First-principles data

SevenNet-l3i5 (machine-learned potential) predicts that BaPbHf2O6 (Fm-3m) (remark: without LO-TO splitting) has a maximum zone-center phonon frequency (no LO-TO splitting) of 790 cm^-1.
DFT (PBEsol) predicts that the calcium cobalt nickel silicide CaCoNiSi₂ (I4̄m2, No. 119) (remark: without LO-TO splitting) has a maximum zone-center phonon frequency (no LO-TO splitting) of 378 cm^-1.
HSE06 hybrid DFT gives intermetallic NbCuCo (P6₃/mmc, No. 194) a mean atomic volume of 13 Å³ per atom.
r2SCAN meta-GGA gives the tin zinc sulfide SnZn₆S₇ (R3m, No. 160) an E_form of -0.8 eV atom⁻¹.
OFR2 predicts that MnIr5Al4 (P4/mmm) has a total magnetic moment per atom of 0.4 μB/atom.
rVV10 predicts that intermetallic TiFe₂Ga (P4/mmm, No. 123) has a total magnetic moment per atom of 0.2 μB/atom.
DFT-LDA gives the magnesium vanadium oxide MgVO₃ (R3̄, No. 148) (FM ordering) (remark: doubtful: it includes the strain energy of another functional's geometry) an E_form of -2.9 eV atom⁻¹.
PET-OMat-S (machine-learned potential) predicts that Al₇P₆Sb (Cm, No. 8) (ε_[010] = +1.5%, uniaxial) has a mean atomic volume of 22 Å³ per atom.
r2SCAN meta-GGA gives La2CoNiCu2Si4 (P4mm) (+1.5% biaxial strain in the (110) plane) (remark: doubtful) a density of electronic states g(E) within roughly 0.2 eV on either side of the Fermi level of 0.502 states/eV per atom.
rev-vdW-DF2 predicts that CuGaSTe (R3m, No. 160) has a mean atomic volume of 22 Å³ per atom.
DFT (PBEsol) gives F₂La₂OSe (R3̄m, No. 166) (external pressure of 4 GPa) an electron effective mass of 1.36 m0.
HSE06 hybrid DFT gives the magnesium indium hafnium oxide MgIn₂HfO₆ (R3̄, No. 148) an electron effective mass of 0.35 m0.